MACE-MPA-0 (machine-learned potential) predicts that PbHg₅S₂Te₄ (space group P3m1, trigonal) has a formation energy per atom of -0.14 eV/atom. DFT (r2SCAN) predicts that TiNb₂TaC₄ (space group Pmm2, orthorhombic) has a formation energy per atom of -0.83 eV/atom.